Relaxed structures from a DFT study of Sn on Zn's site at the perfect basal screw dislocation in ZnO (P63mc)

They can include metastable forms and reference structures, such as a clean host or a free molecule. Learned potentials proposed many of the starting structures, and made any amorphous part.

The defect in the dipole's cell (O288SnZn287, charge +2), relaxed in r2SCAN:
576
Lattice="16.8602 -15.5683 1.6174 16.7856 15.5684 -1.618 0 0 12.941" pbc="T T T"
Zn 10.493 8.102 -0.656
O 23.597 7.414 -0.636
Zn 23.596 5.458 -0.541
O 12.357 7.489 -0.466
Zn 21.736 8.098 -0.46
O 21.737 10.066 -0.458
Zn 12.372 10.676 -0.486
Zn 12.364 5.51 -0.393
O 17.987 7.473 -0.374
Zn 16.116 8.094 -0.375
O 16.121 10.069 -0.385
Zn 17.99 10.693 -0.377
O 16.113 4.88 -0.293
O 21.752 4.853 -0.329
Zn 17.975 5.502 -0.283
O 17.985 12.667 -0.302
Zn 16.118 13.278 -0.301
O 23.59 2.233 -0.198
O 12.335 2.292 -0.179
O 17.951 2.275 -0.117
Zn 16.082 2.909 -0.118
Zn 21.673 2.895 -0.133
O 16.113 -0.307 0.137
Zn 17.973 0.306 0.132
Zn 30.176 2.898 0.131
O 21.693 -0.333 0.185
Zn 12.371 0.332 0.201
O 3.941 2.294 0.205
O 17.976 -2.905 0.305
Zn 16.105 -2.28 0.301
Zn 23.533 0.173 0.276
O 26.369 2.246 0.305
O 12.374 -2.903 0.389
Zn 21.7 -2.325 0.387
O 10.529 -0.29 0.419
Zn 7.716 2.885 0.458
Zn 23.609 -4.853 0.641
O 23.599 -2.847 0.586
Zn 10.522 -2.25 0.591
O 7.716 4.864 0.585
Zn 26.441 5.493 0.621
O 10.518 -5.504 0.692
O 27.356 -5.477 0.936
Zn 6.803 -4.841 0.98
O 6.797 -2.872 1.017
Zn 27.377 -2.304 0.996
Zn 9.55 5.497 1.006
O 9.545 7.481 0.962
Zn 24.521 8.109 0.968
O 27.378 -0.315 1.121
O 24.58 4.716 1.146
O 13.308 10.08 1.136
O 29.226 -2.909 1.221
Zn 4.935 -2.261 1.228
O 13.306 4.889 1.225
O 15.173 7.481 1.242
O 20.791 7.475 1.154
Zn 13.304 8.1 1.153
Zn 18.917 8.103 1.243
O 18.928 10.073 1.241
Zn 15.182 10.683 1.233
Zn 20.793 10.701 1.158
Zn 6.784 0.371 1.289
O 9.489 2.265 1.255
O 18.916 4.875 1.338
Zn 15.171 5.506 1.323
Zn 20.766 5.515 1.264
O 15.173 12.661 1.315
Zn 18.921 13.293 1.317
O 4.943 -0.291 1.432
Zn 29.25 0.259 1.38
Sn 24.707 2.705 1.433
Zn 13.281 2.92 1.44
O 32.975 -0.316 1.476
Zn 1.199 0.316 1.489
O 15.146 2.289 1.501
O 20.722 2.26 1.457
Zn 18.851 2.906 1.504
O 15.23 -13.303 1.727
Zn 18.944 -12.652 1.745
O 13.315 -0.301 1.822
O 18.912 -0.316 1.756
Zn 15.173 0.32 1.752
Zn 20.764 0.303 1.81
O 29.277 2.226 1.776
Zn 4.884 2.93 1.824
O 18.944 -10.679 1.913
Zn 15.219 -10.07 1.915
O 15.175 -2.901 1.921
Zn 18.903 -2.292 1.924
Zn 27.541 2.928 1.942
O 13.344 -10.713 2.01
Zn 20.811 -10.049 1.999
O 15.187 -8.101 2
Zn 18.93 -7.473 2.001
O 18.925 -5.496 2
Zn 15.184 -4.871 2.006
O 20.778 -2.908 2.014
Zn 13.309 -2.269 2.005
O 24.569 -0.218 1.965
Zn 9.546 0.354 2.026
O 6.714 2.269 2.049
O 20.803 -8.072 2.097
Zn 13.33 -7.461 2.084
O 13.317 -5.497 2.106
Zn 20.791 -4.892 2.084
O 9.571 -2.883 2.212
Zn 24.552 -2.261 2.196
O 27.367 4.851 2.238
Zn 6.762 5.494 2.206
O 9.578 -8.135 2.288
Zn 24.554 -7.457 2.289
O 24.557 -5.463 2.26
Zn 9.587 -4.849 2.306
O 7.736 -5.5 2.598
Zn 26.412 -4.848 2.553
O 26.39 -2.843 2.623
Zn 7.744 -2.229 2.64
O 10.508 4.878 2.622
O 23.587 7.434 2.579
Zn 10.491 8.107 2.576
Zn 26.391 0.255 2.734
O 4.001 -2.895 2.842
Zn 30.172 -2.302 2.846
Zn 12.363 5.512 2.842
Zn 23.55 5.499 2.75
O 12.354 7.489 2.768
Zn 21.721 8.107 2.772
O 16.12 10.073 2.85
O 21.734 10.073 2.776
Zn 12.361 10.697 2.75
O 7.789 -0.26 2.867
O 23.389 2.246 2.933
Zn 10.483 2.916 2.872
O 16.109 4.883 2.942
O 21.705 4.881 2.891
O 17.985 7.477 2.861
Zn 16.112 8.098 2.86
Zn 17.988 10.695 2.859
O 17.983 12.669 2.933
Zn 16.117 13.28 2.933
O 30.163 -0.323 3.017
Zn 17.971 5.506 2.956
O 2.139 -0.303 3.103
Zn 4 0.344 3.057
Zn 32.037 0.297 3.093
O 12.336 2.291 3.056
O 17.944 2.28 3.13
O 26.008 2.284 3.058
Zn 16.074 2.912 3.122
Zn 21.538 2.935 3.097
O 18.012 -13.286 3.364
Zn 16.154 -12.671 3.354
O 16.111 -0.305 3.374
O 21.72 -0.32 3.432
Zn 12.372 0.331 3.436
Zn 17.971 0.31 3.372
O 3.943 2.294 3.44
Zn 30.173 2.913 3.417
O 16.139 -10.7 3.536
Zn 18.009 -10.065 3.531
O 17.975 -2.904 3.543
Zn 16.105 -2.277 3.538
O 21.754 -10.664 3.615
Zn 12.451 -10.041 3.631
O 17.992 -8.091 3.621
Zn 16.126 -7.469 3.616
O 16.117 -5.498 3.625
Zn 17.984 -4.88 3.617
O 12.374 -2.902 3.624
Zn 21.709 -2.306 3.63
Zn 23.557 0.255 3.606
O 12.386 -8.088 3.707
Zn 21.751 -7.468 3.714
O 21.751 -5.482 3.702
Zn 12.381 -4.869 3.722
O 10.529 -0.289 3.654
Zn 7.717 2.884 3.692
O 23.598 -2.853 3.823
Zn 10.523 -2.249 3.826
O 7.716 4.863 3.818
O 23.613 -8.088 3.906
Zn 10.524 -7.469 3.909
O 10.518 -5.505 3.924
Zn 23.607 -4.854 3.879
Zn 26.384 5.468 3.856
O 27.353 -5.473 4.162
Zn 6.802 -4.841 4.215
Zn 9.55 5.494 4.239
O 9.547 7.478 4.194
Zn 24.523 8.104 4.202
O 6.797 -2.871 4.251
Zn 27.357 -2.242 4.25
O 24.554 4.793 4.312
O 27.332 -0.227 4.374
O 20.788 7.481 4.391
Zn 13.304 8.101 4.384
O 13.307 10.081 4.36
Zn 20.792 10.702 4.395
O 29.2 -2.884 4.459
Zn 4.935 -2.261 4.463
Zn 6.784 0.371 4.524
O 9.489 2.264 4.489
Zn 24.455 2.853 4.544
O 13.306 4.888 4.459
Zn 20.76 5.522 4.521
O 15.172 7.482 4.477
Zn 18.914 8.106 4.48
O 18.927 10.076 4.476
Zn 15.178 10.69 4.467
O 15.167 12.669 4.547
Zn 29.215 0.303 4.621
O 18.91 4.878 4.575
Zn 15.17 5.507 4.561
Zn 18.921 13.293 4.552
O 4.944 -0.291 4.667
O 32.975 -0.314 4.708
Zn 1.199 0.315 4.723
O 15.144 2.29 4.741
O 20.71 2.264 4.721
Zn 13.279 2.92 4.676
Zn 18.844 2.911 4.76
O 15.217 -13.302 4.981
Zn 18.947 -12.653 4.982
O 18.914 -0.316 4.992
Zn 15.172 0.32 4.99
O 29.134 2.282 5.003
O 13.314 -0.302 5.058
Zn 20.767 0.303 5.051
Zn 4.885 2.928 5.06
O 18.944 -10.68 5.15
Zn 15.225 -10.063 5.155
Zn 20.811 -10.053 5.234
O 15.187 -8.096 5.236
Zn 18.93 -7.472 5.237
O 18.926 -5.495 5.235
Zn 15.185 -4.869 5.242
O 15.174 -2.899 5.157
Zn 13.307 -2.27 5.241
Zn 18.907 -2.292 5.16
O 24.602 -0.274 5.222
O 13.346 -10.7 5.253
O 20.802 -8.076 5.331
Zn 13.331 -7.453 5.325
O 13.317 -5.49 5.343
Zn 20.793 -4.888 5.32
O 20.781 -2.905 5.251
Zn 9.545 0.353 5.261
O 6.715 2.269 5.284
O 9.571 -2.883 5.446
Zn 24.553 -2.275 5.444
Zn 6.762 5.488 5.44
O 9.579 -8.136 5.515
Zn 24.554 -7.464 5.522
O 24.557 -5.473 5.493
Zn 9.586 -4.851 5.539
Zn 27.446 2.995 5.5
O 27.332 4.902 5.496
O 7.735 -5.5 5.83
Zn 26.414 -4.857 5.784
O 23.587 7.441 5.812
Zn 10.494 8.098 5.809
O 26.397 -2.862 5.855
Zn 7.744 -2.23 5.875
O 10.508 4.876 5.857
Zn 23.585 5.48 5.937
Zn 26.358 0.302 6.046
O 12.358 7.486 6.001
Zn 21.727 8.105 6.01
O 21.733 10.074 6.011
Zn 12.368 10.684 5.983
O 4.001 -2.894 6.077
Zn 30.166 -2.283 6.077
O 7.789 -0.261 6.102
O 23.501 2.227 6.131
Zn 10.483 2.914 6.108
O 21.726 4.87 6.118
Zn 12.364 5.509 6.077
O 17.985 7.477 6.098
Zn 16.113 8.098 6.095
O 16.119 10.073 6.081
Zn 17.988 10.694 6.095
O 30.155 -0.3 6.232
O 16.111 4.882 6.178
Zn 17.972 5.507 6.199
O 17.983 12.669 6.167
Zn 16.117 13.28 6.166
O 2.139 -0.303 6.338
Zn 4.001 0.342 6.292
Zn 32.036 0.296 6.324
O 12.336 2.291 6.293
Zn 21.654 2.907 6.321
O 17.94 2.278 6.379
Zn 16.073 2.912 6.362
O 18.014 -13.287 6.601
Zn 16.162 -12.665 6.594
O 16.111 -0.306 6.61
Zn 17.972 0.308 6.609
Zn 30.153 2.898 6.648
O 21.738 -0.319 6.664
Zn 12.37 0.33 6.671
O 3.944 2.293 6.676
O 16.139 -10.696 6.775
Zn 18.01 -10.062 6.769
O 17.975 -2.904 6.779
Zn 16.105 -2.278 6.774
Zn 23.576 0.303 6.814
O 26.272 2.241 6.814
O 21.753 -10.667 6.851
Zn 12.431 -10.033 6.864
O 12.381 -8.082 6.941
O 17.991 -8.089 6.856
Zn 16.125 -7.469 6.856
Zn 21.749 -7.474 6.948
O 16.116 -5.498 6.862
O 21.748 -5.49 6.936
Zn 17.985 -4.88 6.853
O 12.373 -2.902 6.861
Zn 21.722 -2.301 6.864
O 10.528 -0.291 6.889
Zn 7.717 2.882 6.928
Zn 12.379 -4.87 6.961
O 23.612 -8.095 7.14
Zn 10.516 -7.47 7.136
Zn 23.607 -4.871 7.115
O 23.598 -2.879 7.063
Zn 10.521 -2.252 7.062
O 7.715 4.861 7.055
Zn 26.355 5.513 7.132
O 10.516 -5.502 7.158
O 27.358 -5.484 7.394
Zn 6.802 -4.844 7.449
O 9.549 7.473 7.429
Zn 24.507 8.106 7.439
O 6.797 -2.873 7.486
Zn 27.367 -2.286 7.486
Zn 9.551 5.489 7.475
O 27.365 -0.305 7.625
O 24.54 4.822 7.553
O 20.793 7.472 7.626
Zn 13.308 8.092 7.619
O 13.313 10.071 7.595
Zn 20.793 10.7 7.632
O 29.22 -2.902 7.691
Zn 4.935 -2.263 7.698
O 9.489 2.263 7.725
Zn 24.5 2.858 7.712
O 13.308 4.887 7.695
Zn 20.784 5.506 7.745
O 15.177 7.478 7.713
Zn 18.922 8.099 7.716
O 18.928 10.071 7.711
Zn 15.183 10.683 7.702
Zn 6.784 0.368 7.76
O 18.925 4.877 7.81
Zn 15.174 5.503 7.799
O 15.178 12.661 7.783
Zn 18.921 13.293 7.786
O 4.944 -0.292 7.903
O 32.975 -0.313 7.937
Zn 29.22 0.296 7.865
O 20.747 2.267 7.942
Zn 13.28 2.918 7.913
Zn 1.199 0.315 7.956
O 15.146 2.29 7.981
Zn 18.88 2.907 7.985
O 15.199 -13.299 8.202
Zn 18.949 -12.653 8.218
O 18.925 -0.315 8.225
Zn 15.171 0.32 8.225
O 29.144 2.268 8.237
O 13.313 -0.301 8.294
Zn 20.779 0.306 8.273
Zn 4.886 2.928 8.296
O 18.944 -10.68 8.386
Zn 15.207 -10.067 8.391
O 15.172 -2.902 8.392
Zn 18.911 -2.292 8.393
O 24.617 -0.289 8.444
O 13.33 -10.709 8.478
Zn 20.811 -10.055 8.47
O 15.181 -8.099 8.471
Zn 18.931 -7.472 8.473
O 18.927 -5.495 8.471
Zn 15.181 -4.872 8.478
O 20.784 -2.906 8.482
Zn 13.307 -2.269 8.476
Zn 9.545 0.351 8.496
O 6.716 2.268 8.521
Zn 27.305 2.887 8.48
O 20.801 -8.079 8.567
Zn 13.321 -7.463 8.568
O 13.314 -5.497 8.581
Zn 20.794 -4.888 8.551
O 24.556 -5.489 8.73
O 9.57 -2.886 8.683
Zn 24.562 -2.281 8.668
O 27.323 4.838 8.718
Zn 6.763 5.487 8.678
O 9.575 -8.102 8.759
Zn 24.554 -7.478 8.757
Zn 9.584 -4.856 8.775
Zn 26.413 -4.881 9.019
Zn 10.495 8.09 9.046
O 7.731 -5.496 9.068
O 26.396 -2.892 9.093
Zn 7.742 -2.234 9.112
O 10.507 4.876 9.095
O 23.588 7.439 9.06
Zn 23.591 5.474 9.174
O 12.361 7.483 9.238
Zn 21.727 8.098 9.246
O 21.732 10.068 9.249
Zn 12.373 10.67 9.217
O 4.001 -2.895 9.313
Zn 30.176 -2.296 9.309
O 7.788 -0.264 9.338
Zn 26.381 0.287 9.261
Zn 10.481 2.913 9.344
Zn 12.364 5.505 9.313
O 17.992 7.471 9.335
Zn 16.12 8.092 9.331
O 16.123 10.068 9.317
Zn 17.992 10.691 9.331
O 23.528 2.235 9.367
O 16.121 4.88 9.414
O 21.733 4.87 9.363
Zn 17.986 5.5 9.433
O 17.988 12.665 9.403
Zn 16.121 13.278 9.401
O 30.174 -0.317 9.466
Zn 4.001 0.342 9.527
O 12.334 2.291 9.528
Zn 21.681 2.905 9.545
O 2.139 -0.304 9.571
Zn 32.044 0.3 9.558
O 17.963 2.28 9.608
Zn 16.091 2.909 9.595
O 18.007 -13.286 9.832
Zn 16.151 -12.668 9.821
O 16.113 -0.307 9.843
Zn 17.972 0.309 9.835
O 21.743 -0.32 9.896
Zn 12.37 0.33 9.907
O 3.943 2.293 9.91
Zn 30.132 2.892 9.852
O 16.136 -10.699 10.004
Zn 18.006 -10.064 10.002
O 17.974 -2.906 10.01
Zn 16.105 -2.28 10.008
Zn 23.582 0.304 10.005
O 21.754 -10.667 10.088
Zn 12.4 -10.073 10.101
O 17.99 -8.091 10.091
Zn 16.122 -7.473 10.089
O 16.115 -5.501 10.096
Zn 17.983 -4.881 10.086
O 12.374 -2.901 10.096
Zn 21.724 -2.303 10.093
O 10.528 -0.291 10.125
O 26.309 2.211 10.065
O 12.374 -8.108 10.178
Zn 21.75 -7.476 10.183
O 21.748 -5.492 10.168
Zn 12.38 -4.868 10.197
Zn 7.716 2.883 10.166
Zn 23.607 -4.875 10.345
O 23.599 -2.882 10.293
Zn 10.52 -2.253 10.297
O 7.716 4.863 10.293
Zn 26.381 5.487 10.338
O 23.613 -8.096 10.379
Zn 10.521 -7.463 10.379
O 10.518 -5.498 10.398
O 27.361 -5.492 10.634
Zn 6.801 -4.848 10.689
O 6.796 -2.875 10.724
Zn 27.38 -2.31 10.705
Zn 9.55 5.493 10.712
O 9.548 7.478 10.668
Zn 24.516 8.095 10.678
O 27.391 -0.331 10.843
O 24.556 4.807 10.808
O 13.313 10.07 10.836
O 29.231 -2.918 10.924
Zn 4.935 -2.264 10.934
Zn 24.571 2.847 10.9
O 13.307 4.887 10.931
O 15.177 7.477 10.947
O 20.799 7.465 10.868
Zn 13.308 8.09 10.856
O 18.93 10.069 10.948
Zn 15.186 10.679 10.937
Zn 20.794 10.699 10.867
Zn 6.783 0.369 10.995
O 9.488 2.264 10.962
Zn 15.174 5.502 11.029
Zn 20.793 5.5 10.985
Zn 18.927 8.097 10.952
O 15.184 12.656 11.019
Zn 18.921 13.293 11.023
O 4.943 -0.293 11.139
Zn 29.244 0.283 11.092
Zn 13.282 2.918 11.146
O 18.936 4.871 11.051
O 32.981 -0.315 11.172
Zn 1.204 0.317 11.191
O 15.146 2.288 11.207
O 20.786 2.268 11.185
Zn 18.901 2.901 11.219
O 15.198 -13.298 11.432
Zn 18.948 -12.652 11.448
O 13.315 -0.301 11.529
O 18.915 -0.317 11.455
Zn 15.173 0.32 11.458
Zn 20.763 0.301 11.488
O 29.19 2.249 11.481
Zn 4.884 2.929 11.531
O 18.945 -10.679 11.618
Zn 15.206 -10.072 11.621
O 15.173 -2.904 11.627
Zn 18.906 -2.294 11.625
Zn 27.371 2.904 11.603
O 13.335 -10.715 11.712
Zn 20.811 -10.051 11.705
O 15.182 -8.102 11.706
Zn 18.93 -7.474 11.707
O 18.925 -5.497 11.705
Zn 15.18 -4.875 11.712
O 20.779 -2.911 11.708
Zn 13.308 -2.268 11.711
O 24.617 -0.28 11.669
Zn 9.545 0.353 11.732
O 20.803 -8.074 11.804
Zn 13.321 -7.471 11.794
O 13.314 -5.504 11.814
Zn 20.792 -4.894 11.782
O 6.713 2.268 11.756
O 9.57 -2.886 11.92
Zn 24.572 -2.296 11.884
O 27.345 4.837 11.943
Zn 6.762 5.494 11.914
O 9.58 -8.123 11.996
Zn 24.553 -7.469 11.995
O 24.554 -5.478 11.969
Zn 9.582 -4.854 12.013
O 7.733 -5.506 12.307
Zn 26.416 -4.883 12.254
O 26.4 -2.889 12.323
Zn 7.743 -2.231 12.346
O 10.508 4.878 12.33
Zn 26.405 0.259 12.446
O 4.001 -2.897 12.55
Zn 30.181 -2.309 12.542
O 7.788 -0.262 12.573
Zn 10.483 2.916 12.579
O 30.185 -0.331 12.702
O 2.138 -0.303 12.809
Zn 3.999 0.344 12.763
Zn 32.053 0.296 12.793
Zn 16.156 -12.667 13.044
O 18.013 -13.285 13.064
O 16.138 -10.698 13.236
Zn 18.008 -10.064 13.236
O 21.754 -10.665 13.323
Zn 12.424 -10.067 13.332
O 17.991 -8.091 13.326
Zn 16.124 -7.473 13.321
O 16.116 -5.5 13.331
Zn 17.983 -4.881 13.321
O 12.38 -8.105 13.416
Zn 21.751 -7.466 13.419
O 21.751 -5.478 13.406
Zn 12.38 -4.87 13.428
O 23.612 -8.089 13.616
Zn 10.524 -7.468 13.609
